According to a mean-field microkinetic model on optB88-vdW//rev-vdW-DF2 (worse than guessing on published processes), thermal ALD of RhAl on the Al/Rh-terminated (110) surface of RhAl (first half-cycle RhF₆, second half-cycle AlH₃(N(CH₃)₃)) (doses: 10 Pa for 2 s then 100 Pa for 10 s, with 5 s purges) (remark: this model missed its lab check; some by-products' volatility is assumed; saturation is unsure, as dense layers rebuild the surface; no growth of RhAl, with solid AlF3 favoured; that may be false, as this functional puts deposition too far uphill; the co-reactant alone keeps depositing its own metal; the outcome rests on a by-product's vapour pressure, which is very unsure) has a net Al gain per ALD cycle at a substrate temperature of 400 °C of 0.00 atoms/nm² and a net Rh gain per ALD cycle at a substrate temperature of 400 °C of 0.00 atoms/nm². According to HSE06 on r2SCAN geometries, an O atom (bonded to 1 In, 1 Ga and 1 Zn; 2.82 Å from the defect) at an O vacancy (charge +2; the missing O was bonded to 1 In, 1 Ga and 1 Zn; nearest metals In at 2.5 Å, Zn at 2.7 Å, Ga at 2.8 Å, Zn at 3.0 Å and In at 3.1 Å) in low-density a-InGaZnO₄ (ρ = 5.24 g/cm³) (remark: such values missed their lab check; a learned potential made the glass) has a ¹⁷O quadrupolar coupling constant C_Q of 5.65 MHz. According to transition-state theory on HSE06-D3(BJ)//r2SCAN+rVV10, the reaction O-H* + HfCp(NMe2)3 → O-Hf(C5H5)(NMe2)2* + HNMe2 (HfCp(NMe2)3 = (cyclopentadienyl)tris(dimethylamido)hafnium) at a full inhibitor layer of 2,2,6,6-tetramethyl-3,5-heptanedione (enol) (bound by Hthd + OH* → C11H19O2* + H2O; 1.4 per nm²), less one molecule per cell, on amorphous SiO₂ with 4.1 OH per 100 Å² of surface (1.45 nm² surface unit cell, gas-phase pressure of 10 Pa) (remark: not checked against measurements; from a constrained structure, not a true saddle; one patch of a glass that a learned potential made; the slab has a lower form; with estimated vibrations) has a log10 of the net rate per site in s⁻¹ at 150 °C, ignoring competing reactions of 4.1, a log10 of the net rate per site in s⁻¹ at 250 °C, ignoring competing reactions of 3.2 and a log10 of the net rate per site in s⁻¹ at 350 °C, ignoring competing reactions of 1.9. At the r²SCAN level, a Zn atom (bonded to 4 O; 3.46 Å from the defect) at interstitial H (charge -1; as a hydroxyl; nearest metals Zn at 2.4 Å, In at 2.5 Å, In at 2.6 Å, In at 2.9 Å and In at 3.1 Å) in a-In–Ga–Zn–O with cation ratio In:Ga:Zn = 5:1:3 (remark: not checked against measurements; a learned potential made the glass; it may ionize in a larger cell; metals trap two of the electrons, and in HSE06 such forms are almost never as stable as charge +1; includes a lasting rearrangement of the glass; without the cell's charged background, about 0.2 eV higher per unit of positive charge; with the core hole its sign may differ) shows a Zn 1s XPS binding energy shift (initial-state approximation) referenced to the mean of all Zn sites in the defect-free film of -0.21 eV and an initial-state Zn 1s core-level binding energy shift relative to the same atom in the defect-free structure of 0.12 eV.